First-principles data

According to HISS, interstitial O near the interface of SiO2 on 4H-SiC(1-100) (0.1 Å into the amorphous SiO2 from interface 2, bonded to 3 Si at charge +2, bonded to 2 Si at charge -2) (remark: one site in one model; includes a wider rearrangement of the stack; the defect moves or rebonds away from this site; its depth differs with its charge; the same calculation in HSE06 missed its lab check) has an effective correlation energy U_eff at charge state +1 of 0.41 eV.